Simulation summary

formula, space group, case, theory, remark, result, measured
B2 TaW, -, "(110) surface, 13.8 Å thick film", GGA-PBE, -, mean distance to the nearest neighbour 2.772 Å; distance between the film's outermost nuclei 11.38 Å; shortest distance between two atoms 2.752 Å, -
AlAs3In4P2, "Cm, No. 8", -, GGA-PBEsol, -, electron effective mass 0.03 m_e, -
germanium selenide (GeSe), -, two-dimensional crystal, HSE06@PBE, -, electron affinity 3.12 eV, -
TiSi, Cmmm, "(100) surface, 3.7 Å film", GGA-PBE, -, mean distance to the nearest neighbour 2.683 Å; distance between the film's outermost nuclei 2.013 Å; shortest distance between two atoms 2.683 Å, -
GeTeTh, "I4/mmm, No. 139", "P substitutional on Te (P_Te), sublattice concentration 1/10", GGA-PBEsol, -, substitution energy 0.70 eV, -
zirconium ruthenium carbide (Zr2RuC), "P6_3/mmc, No. 194", "neutral Ru interstitial (Ru_i), supercell size: 32 atoms, reference: pure elements", MACE-MPA-0 (machine-learned potential), doubtful: the cell's symmetry or starting geometry may have kept it from a lower structure, formation energy 0.62 eV, -
ordered AlAs0.5Sb0.5, "R3m, No. 160", "(11-20) surface, 6.3 Å thick film", GGA-PBEsol, doubtful: the gap is so narrow that the bands may be crossed or inverted, computed smallest direct gap 0.131 eV, -
2H-silicon carbide, "P6_3mc, No. 186", "(10-10) surface, hydrogen-terminated film, 13.3 Å thick", RPBE, doubtful: it includes the strain energy of another functional's geometry, surface energy relative to the bulk and H2 molecules -0.027 J/m², -
InLi2Na2O6V, "Cm, No. 8", -, PET-OMAD-S+D3(BJ) (machine-learned potential), -, shear modulus (Hill average) 12.69 GPa; Young's modulus (Hill average) 34.65 GPa; highest zone-centre vibration of the computed cell 813.5 cm⁻¹; Poisson's ratio (Hill average) 0.366; longitudinal speed of sound in a polycrystal 4.303 km/s; transverse speed of sound in a polycrystal 1.980 km/s, -
low cristobalite (silica), -, "(001) surface, 8.8 Å thick film", PBE0@PBE, -, ionization potential 9.92 eV, SiO2 (amorphous): ionisation energy 9.4 eV
cobalt nickel silicide (CoNiSi4), "P4/mmm, No. 123", "neutral interstitial H atom (H_i), supercell size: 24 atoms, reference: pure elements", GGA-PBEsol, -, formation energy 0.91 eV, -
Ge2Si2TaTi, "C2, No. 5", "(100) surface, 8.5 Å thick film", PET-MAD-S 1.6 (machine-learned potential), -, surface energy 1.78 J/m2, -
ordered Sc0.6Al0.4N, "C2/m, No. 12", -, r2SCAN meta-GGA, -, mean distance from Al to its 6 nearest neighbours 2.131 Å, -
GeSc2SeTe3, "Imm2, No. 44", "(010) surface, 11.6 Å thick film", PET-OMAD-S (machine-learned potential), -, surface energy 0.28 J/m2, -
GaAlS3, C2/m, "(010) surface, 5.4 Å film", HSE06@PBE, "doubtful: the cells may differ in a second way, such as a distortion that only some of them made, so their differences needn't come from the stated change", computed smallest direct gap 2.971 eV, -
IrCu, P-6m2, "(11-20) surface, 4.0 Å film", PET-OMAD-S (machine-learned potential), -, surface energy 2.60 J/m2, -
Ge2SeSnTe2, "P3m1, No. 156", -, DFT-LDA, doubtful: the gap is so narrow that the bands may be inverted, electron effective mass 0.19 m_e, -
Ta2Co intermetallic, "I4/mcm, No. 140", "(101) surface, 9.7 Å thick film", PET-MAD-S 1.6 (machine-learned potential), -, surface energy 2.98 J/m2, -
Al2As3Ga4N3, "P3m1, No. 156", "Zn substitutional on Ga (Zn_Ga) (site 3 of 4), sublattice concentration 1/12", r2SCAN meta-GGA, -, lattice constant a 3.581 Å; lattice constant c 17.53 Å; mean distance from the doped site to its 4 nearest neighbours 2.203 Å; change in volume per atom -0.901 %, -
ReSTe, "F-43m, No. 216", "(001) surface, 10.0 Å thick film", HSE06 hybrid DFT, "doubtful: the k-mesh, or the interpolation on it, may be too coarse", work function 4.73 eV, -
NiCu intermetallic, "Pm-3m, No. 221", "(110) surface, 11.8 Å thick film", GGA-PBEsol, -, magnetic moment 0.13 μB/atom, -
orthorhombic palladium diselenide, -, "neutral Se on the Pd site (Se_Pd), 24-site supercell", r2SCAN meta-GGA, "doubtful: the average over energy may be far from the value at the Fermi level itself, and can even change the other way", density of states within about 0.4 eV of the Fermi level 0.546 states/eV per atom, -
scandium yttrium nitride (Sc3Y2N5), "I4/mmm, No. 139", "neutral N vacancy (V_N) (next to 6 Sc), supercell size: 50 atoms, reference: pure elements", r2SCAN+D3(BJ), doubtful: it includes the strain energy of another functional's geometry, formation energy 3.79 eV, -
Fe4Ni3 intermetallic, "C2/m, No. 12", "(110) surface, 11.8 Å thick film", GGA-PBE, -, mean distance to the nearest neighbour 2.400 Å; distance between the film's outermost nuclei 10.78 Å; shortest distance between two atoms 2.319 Å, -